DFT results

Task: estimate the GGA-PBEsol result for Cs2TeBr3Cl3 (space group Fmm2).
Answer: avg. NN distance (Br) 2.705 angstrom

Task: estimate the PBE+D3(BJ) result for monoclinic ordered Hf$_{0.5}$Zr$_{0.5}$Br$_{4}$ (space group P2, #3).
Answer: avg. NN distance (Br) 2.561 angstrom